## MoNbS4 (space group No. 6)
rMS-RPBEl results
remark: doubtful: it includes the strain energy of another functional's geometry
mixing energy relative to MoS2 and NbS2 in the R3m structure: 12.48 meV atom⁻¹

## MoNb3S8 (space group No. 160)
rMS-RPBEl results
remark: doubtful: it includes the strain energy of another functional's geometry
mixing energy relative to MoS2 and NbS2 in the R3m structure: 9.027 meV atom⁻¹